Calculated properties

Ge1 O6 Tc2 (C2/m, No. 12) was studied in HSE06, where its magnetic moment equals 0.00 μB per atom.
Within r2SCAN, Rh1 Si1 Y1 Zn1 (Pnnm, No. 58) is found to have a ΔHf of -0.79 eV atom⁻¹.
Within r2SCAN, Co1 Mn1 Si2 Y1 (P4/nmm, No. 129) is found to have a volumetric mass density of 5.54 g cm⁻³, an E_hull (compound itself excluded from the hull) of -2 meV/atom, an energy of cohesion of 4.98 eV atom⁻¹ and a density of states at the Fermi energy of 0.27 per eV per atom.
Within r2SCAN, the (102) surface of LaCdBiO (P4/nmm) is found to have an E_vac − E_VBM of 3.13 eV.